HSE06+D3(BJ) predicts that a neutral Se monovacancy (VSe) (site 3 of 3) in In$_{3}$GaSe$_{3}$S (space group R3m, rhombohedral) (32-site supercell) has a calculated largest gap near E$_{F}$ of 0.965 eV and a calculated occupied-unoccupied gap of 0.965 eV.